DFT results

Task: estimate the LDA result for Al₃BN₂P₂ (space group No. 115).
Answer: formation energy -0.94 eV per atom